Within scalar-relativistic r²SCAN, an isolated neutral Pd–Ag atom pair (lowest of the calculated electronic states) is found to have an energy of the next electron configuration found above the lowest (1.1 Å apart) of 0.77 eV, an energy of the next electron configuration found above the lowest (1.2 Å apart) of 0.24 eV, an energy of the next electron configuration found above the lowest (1.3 Å apart) of 0.73 eV, an energy of the next electron configuration found above the lowest (1.6 Å apart) of 0.91 eV, an energy of the next electron configuration found above the lowest (1.8 Å apart) of 0.59 eV and an energy of the next electron configuration found above the lowest (2 Å apart) of 0.45 eV.